First-principles data

orthorhombic Ni2Si(001) on top of monoclinic As2Se3(010); r2SCAN+rVV10 (remark: this method failed a lab check: work of separation); interface separation energy: 1.21 J m⁻²
C-type Dy2O3(110) on top of rhombohedral RbDyS2(11-20); r2SCAN+rVV10; interface separation energy: 1.03 J m⁻²; shortest interfacial contact distance: 2.18 Å; interfacial dipole shift: -0.79 eV
Pt(111)–BaWO4(101) interface; r2SCAN+rVV10 (remark: this method failed a lab check: a work of adhesion's change between two substrates); work of interfacial separation per unit area: 0.63 J m⁻²; work of adhesion Wad (at most 2γ_metal): 0.63 J m⁻²; contact angle θ: 134 °
inverse perovskite Ti3InN(100) on top of tetragonal SnO(001); r2SCAN+rVV10 (remark: this method failed a lab check: work of separation); interface separation energy: 0.98 J m⁻²
W(110)–Ti-terminated Ti2SnC(0001) interface; r2SCAN+rVV10; work of interfacial separation per unit area: 5.08 J m⁻²; work of adhesion Wad (at most 2γ_metal): 5.08 J m⁻²; contact angle θ: 73 °; film–substrate separation: 2.39 Å
hexagonal MoS2(0001) on top of rhombohedral KNdS2(0001); r2SCAN+rVV10; interface separation energy: 0.25 J m⁻²; shortest interfacial contact distance: 3.26 Å; interfacial dipole shift: 2.08 eV
Ir(111)–Ca-terminated CaZrO3(010) interface; r2SCAN+rVV10 (remark: this method failed a lab check: a work of adhesion's change between two substrates); work of interfacial separation per unit area: 1.34 J m⁻²; work of adhesion Wad (at most 2γ_metal): 1.34 J m⁻²; contact angle θ: 123 °
NaCl-type ThSe(100) on top of monoclinic Y2Si2O7(110); r2SCAN+rVV10 (remark: this method failed a lab check: work of separation); interface separation energy: 0.90 J m⁻²
orthorhombic Ca2SnO4(101) on top of orthorhombic MgSiN2(100); r2SCAN+rVV10; interface separation energy: 1.66 J m⁻²; shortest interfacial contact distance: 1.68 Å; interfacial dipole shift: -1.02 eV
W(110)–Ti5Si3(10−10) interface; r2SCAN+rVV10; work of interfacial separation per unit area: 4.84 J m⁻²; work of adhesion Wad (at most 2γ_metal): 4.84 J m⁻²; contact angle θ: 76 °; film–substrate separation: 1.97 Å
hexagonal SrIn2P2(10-10) on top of cubic GeTe(110); r2SCAN+rVV10; interface separation energy: 0.44 J m⁻²; shortest interfacial contact distance: 2.82 Å; interfacial dipole shift: -0.71 eV
trigonal Se(10-10) on top of tetragonal BaO2(001); r2SCAN+rVV10; interface separation energy: 0.32 J m⁻²; shortest interfacial contact distance: 2.74 Å; interfacial dipole shift: 0.42 eV